Sc2YN3 [C2/c] was studied in r2SCAN, where its calculated energy band gap equals 0.43 eV.